Computed values

We ran r2SCAN meta-GGA on Ti4NbW3Cu4 (space group Pmm2, No. 25) and found that its average DOS within approximately ±0.4 eV of the Fermi level is 0.637 states/eV per atom and its total energy with respect to the I4mm-ordered phase is 2.104 meV atom⁻¹. We ran DFT-LDA on MnSn2 (space group I4/mcm) and found that its average DOS within approximately ±0.4 eV of the Fermi level is 0.663 states/eV per atom, its near-E_F spin polarization is -22.42 %, its maximum atom-resolved spin moment is 1.974 μ_B, its magnetocrystalline anisotropy energy E_MCA (positive favors an easy axis) is -0.104 meV atom⁻¹, its uniaxial magnetocrystalline anisotropy constant K_u (positive for easy axis) is -0.923 MJ/m³ and its orbital moment of the most magnetic element is 0.039 μ_B. In the lab, it shows an ordered moment of 2.33 μB (tetragonal, for Mn, 4.2 K). When ZrMo3S8 (space group Imm2, No. 44) (biaxial ε_∥ = +2%, (010) plane) is calculated with rev-vdW-DF2 (remark: doubtful: the average over energy may be far from the value at the Fermi level itself, and can even change the other way), the average DOS within approximately ±0.4 eV of the Fermi level is 0.324 states/eV per atom. We ran DFT (PBEsol) on Ni4Cu5Sn3 (space group P3m1, No. 156) (biaxial ε_∥ = -0.5%, (11-20) plane) and found that its average DOS within approximately ±0.4 eV of the Fermi level is 0.463 states/eV per atom, its strain energy per atom is 0.500 meV atom⁻¹ and its avg. in-plane stress (+ = tension) is -1.238 GPa. When Ni6Al5Ge (space group Cmmm, No. 65) is calculated with SOGGA, the average DOS within approximately ±0.4 eV of the Fermi level is 0.406 states/eV per atom. When MnFePtNi (space group Pmmm) (+1.5% biaxial strain in the (001) plane) is calculated with DFT (PBEsol), the average DOS within approximately ±0.4 eV of the Fermi level is 0.920 states/eV per atom, the maximum atom-resolved spin moment is 3.155 μ_B, the strain energy per atom is 4.238 meV atom⁻¹ and the avg. in-plane stress (+ = tension) is 3.567 GPa. When CrTa4NbB6 (space group P2/m) (on the lattice of CrTa4NbC6) is calculated with HSE06 hybrid DFT, the average DOS within approximately ±0.4 eV of the Fermi level is 0.193 states/eV per atom. When Sc6TeS4 (space group C2/m) is calculated with DFT (PBEsol), the average DOS within approximately ±0.4 eV of the Fermi level is 0.573 states/eV per atom.